Calculated properties

As measured, KGaO2 (Pbca) has a density of 3.78 g/cm³. Calculations on KGaO2 (potassium metagallate) in I-42d, no. 122 with r2SCAN+rVV10 yield a calculated density of 3.95 g/cm³, an energy above the convex hull of competing phases of -123 meV/atom and a cohesive energy per atom of 4.50 eV per atom.